Computed values

| Compound | Space group | System | Theory | Result | experiment |
|---|---|---|---|---|---|
| Mg4As2O9 | P-3c1 | -3.6% biaxial strain in the (0001) plane | PBE+D4 | computed band gap 3.44 eV | - |
| titanium platinum silicide TiPtSi | Pnma, no. 62 | +1% biaxial strain in the (001) plane | DFT-PBEsol | strain energy per atom 2.951 meV atom⁻¹; ⟨σ∥⟩ (tension positive) 3.404 GPa | - |
| BN | Fmm2 | -3% uniaxial strain along [010] | rev-vdW-DF2 | unit-cell parameter a 2.515 Å; lattice constant b 6.399 Å; unit cell dimension c 4.346 Å; density 2.357 g/cm^3; mean distance to the closest neighbouring atom 1.450 Å; smallest first-neighbour distance of nitrogen 1.450 Å | unstrained BN (phase not stated): density 2.25 g/cm³ (ceramic, 0 to 5% porosity) |
| cadmium tin oxide CdSn2O3 | P4/nmm, no. 129 | on the lattice of MgSn2O3 | rev-vdW-DF2 | computed band gap 0.00 eV | - |
| CoPdSi4 | I41/amd | - | MACE-MPA-0 (machine-learned potential) | Hill shear modulus 19.27 GPa; E_VRH 55.51 GPa; elastic stiffness c11 169.9 GPa; elastic stiffness c12 163.3 GPa; elastic stiffness c13 137.8 GPa; elastic stiffness c33 183.7 GPa | - |
| sodium lanthanum titanate (NaLaTi2O6) | Imm2, no. 44 | - | DFT-r2SCAN | volume per atom 11.5 Å^3/atom | - |
| Na9Ga4 intermetallic | Cmcm, no. 63 | -4.5% biaxial strain in the (001) plane | DFT-r2SCAN | longest Ga–X distance (X = first-shell neighbor) 2.499 Å; (001) out-of-plane strain 1.849 % | - |
| manganese zinc sulfide MnZnS2 | Cm, no. 8 | -2% biaxial strain in the (010) plane | DFT (LDA) | net spin moment 0.00 Bohr magnetons per atom | - |
| ordered Mg0.25Zn0.75O | P3m1, no. 156 | -0.8% biaxial strain in the (0001) plane | DFT-r2SCAN | (0001) out-of-plane strain 0.818 % | - |
| V2GeO | Cmmm, no. 65 | at 16 GPa | DFT-PBEsol | unit-cell parameter a 4.783 Å; lattice constant b 7.283 Å; unit cell dimension c 2.554 Å; density 7.113 g/cm^3; mean distance to the closest neighbouring atom 2.068 Å; smallest first-neighbour distance of germanium 2.391 Å | - |
| barium aluminum tantalate (Ba2AlTaO6) | P4/mmm, no. 123 | - | DFT (LDA) | volume per atom 12.4 Å^3/atom | - |
| NbMoGe2Si2 | F222 | -0.75% uniaxial strain along [100] | DFT-r2SCAN | unit-cell parameter a 4.751 Å; lattice constant b 8.650 Å; unit cell dimension c 8.684 Å; density 7.264 g/cm^3; mean distance to the closest neighbouring atom 2.556 Å; smallest first-neighbour distance of silicon 2.532 Å | - |